Calculated properties

Crystal, Space group, Case, Method, Remark, Result
gas-phase dissociative ionization e⁻ + SbEtCl2 → SbCl2⁺ + C2H5 + 2 e⁻, -, -, PBE0-D3(BJ)//ωB97X-D3(BJ), not checked against measurements, 0 K thermochemical limit for the reaction 10.66 eV
AlN (aluminum nitride), -, "phosphorus incorporated on the nitrogen sublattice, ground-state configuration in each charge state", DD-r2SCAN, not checked against measurements, "lowest eigenvalue of the elastic dipole tensor in charge state +2, with the Fermi level at the VBM (positive for lattice expansion) 4.0 eV; elastic dipole P_mid (intermediate eigenvalue, positive for outward expansion of the crystal), charge +2, E_F = VBM 18.6 eV; highest principal component of the elastic dipole tensor, P_max (charge state +2, Fermi level at the valence band maximum, positive for expansion of the host) 32.9 eV"
gaseous CF2CN, -, -, ωB97M-V//ωB97X-D3(BJ), not checked against measurements, adiabatic electron affinity 1.98 eV
"SiOCH, modeled as methylated amorphous SiO2 with 2.8 Si-CH3 and 1.4 OH per nm²", -, "reaction C8H18O3P* + H2 → OctPO3H2 + H* at a full inhibitor layer of octylphosphonic acid (bound by OctPO3H2 + OH* → PC8H18O3* + H2O; 0.7 per nm²), 1.45 nm² supercell, gas pressure 10 Pa", transition-state theory on optB88-vdW//r2SCAN+rVV10, r2SCAN+rVV10 missed its lab check on layers' densities and losses; crowded by its periodic images; one patch of a glass that a learned potential made; the slab may have a lower form, "log10 of the net rate per site in s⁻¹ at 150 °C, ignoring competing reactions -15.1; log10 of the net rate per site in s⁻¹ at 250 °C, ignoring competing reactions -11.7; log10 of the net rate per site in s⁻¹ at 350 °C, ignoring competing reactions -9.4; log10 of the net rate per site in s⁻¹ at 450 °C, ignoring competing reactions -7.7"
Ru(0001) with one hcp-bound O atom per four top-layer Ru atoms (2×2 periodicity), -, "surface Ru atom (bonded to H, O and 9 Ru; 1.1 Å below the adsorbate-free surface's top heavy atom) beside the adsorbed product of the step Pt(MeCp)Me3 → C9H15Pt* + H* (Pt(MeCp)Me3 dissociates at a C-H bond of the ring's methyl), coverage 0.99 × 10¹⁴ cm⁻²", RPBE ΔSCF on r2SCAN+rVV10 geometries, "its lab check passed, but had no case like this; the product may have lower forms", Ru 3d5/2 core-level binding energy relative to E_F (calibrated against one experimental peak) 279.99 eV; Ru 3d5/2 CLS relative to the substrate component -0.01 eV
the reaction CH2CCH2* → CH2CCH* + H* on Al/Ir-terminated IrAl(110), -, -, rev-vdW-DF2, not checked against measurements, energy of reaction with all species adsorbed separately -0.72 eV
surface decomposition of SiH2I2* to SiHI2* + H* on the Si termination of tetragonal-phase MoSi2(112), -, -, rev-vdW-DF2, not checked against measurements, energy of reaction with all species adsorbed separately -1.22 eV
"Si(110)/SiO2 interface, model 2", -, "Si dangling bond (backed by three Si, a centre of the Pb family) near the interface, in the silicon, 2.2 Å away from interface 2", TASK, one site in one model; one charge is only metastable; the same calculation in HSE06 failed its lab check, +1/0 CTL with respect to the VBM of Si -0.12 eV
"the aqueous conversion of [ZrF2(H2O)6]²⁺ (dodecahedral, singlet) to [ZrF2(H2O)5]²⁺ (capped trigonal prismatic, singlet)", -, balanced by liquid water, PBE0-D3(BJ)/SMD//B3LYP-D4 with no outer waters, not checked against measurements, Gibbs energy change under standard-state conditions at 25 °C -1.6 kJ mol⁻¹
monoclinic zirconia, "P21/c, monoclinic", "interstitial nitrogen atom, charge +2, spin 1/2, about C1 symmetry, nucleus: Zr with 7 O at 2.04 to 2.46 Å, 3.3 Å from the atom with the most spin", hybrid DFT (HSE06), the isotropic part lacks core polarization, Zr-91 spin-dipolar hyperfine constant A_dip (A∥ = A_iso + 2A_dip) -1.35 MHz
OH on Te's site in free-standing monolayer 2H-MoTe2, -, -, r2SCAN+rVV10, such values missed their lab check, charge-state transition level (-2/-1) referenced to the VBM 1.78 eV; charge-state transition level (-2/-1) under the CBM -0.61 eV; vacuum-referenced (-1/-2) charge transition level -3.29 eV
"thermally activated ALD of Ir on the (111) face of iridium by dosing (buta-1,3-diene)(cyclopentadienyl)iridium and then O2", -, "doses: 10 Pa for 2 s then 100 Pa for 10 s, with 5 s purges", a mean-field microkinetic model on optB88-vdW//rev-vdW-DF2 (worse than guessing on published processes), "this model missed its lab check; the model has no sink for the precursor's carbon, so any that stays limits growth", lower limit of the ALD temperature window (scanned from 50 to 400 °C) 300 °C
baddeleyite-type hafnium oxide, -, "cadmium incorporated on the hafnium sublattice, total spin moment of 1 μB in the -1 charge state and 0 μB in the -2 charge state", DFT (r2SCAN), "one charge is never the lowest (negative U); the host also self-traps holes; from an extrapolated curve; such barriers missed their lab check, and real ones can be far lower", "classical hole trapping barrier from configuration-coordinate potential energy curves, defect charge -2 before capture 0.01 eV; Marcus hole-capture barrier, q = -2 0.02 eV"
a-Al2O3 slab with 7.2 surface OH per nm², -, "reaction [C2H5O]* + Mo(CO)6 → [C2H5O]Mo(CO)5* + CO at a full inhibitor layer of ethanol (bound by EtOH + OH* → C2H5O* + H2O; 5.4 per nm²), less one molecule per cell,, 1.11 nm² supercell, gas pressure 10 Pa", transition-state theory on HSE06-D3(BJ)//r2SCAN+rVV10, not checked against measurements; one patch of a glass that a learned potential made; the slab has a lower form; with estimated vibrations, "Arrhenius E_a of the reaction from the adsorbed state at 250 °C 1.94 eV; log10(k/s⁻¹) from the adsorbed state at 250 °C -5.6; decadic logarithm of the reverse reaction rate constant, k in s⁻¹, at 250 °C 6.6; lg of the reactive collision probability at the surface at 250 °C -16.2"
hexagonal Al3Zr3C5, "P63/mmc, hexagonal", DFT-r2SCAN optimised crystal structure, r2SCAN with spin–orbit coupling, -, Fermi velocity averaged over the Fermi surface 8.12 ×10⁵ m/s
rocksalt tantalum carbide, -, "interstitial boron atom, at the global minimum of its migration energy profile", DFT (PBEsol), a rival form or path lies close; not checked against measurements, "P_min, lowest principal value of the elastic dipole tensor P_ij (P > 0 for expansion) 11.0 eV; second-largest principal component of the elastic dipole tensor (positive if the defect expands the lattice) 11.0 eV; largest principal value of the elastic dipole tensor (positive for lattice expansion) 24.8 eV"